Calculated properties

crystal  symmetry  theory  remark  energy of mixing from BaSrPBr and BaSrAsBr in the R3m structure [meV/atom]
monoclinic Sr3Ba3AsP2Br3  Cm  GAM  doubtful: it includes the strain energy of another functional's geometry  1.124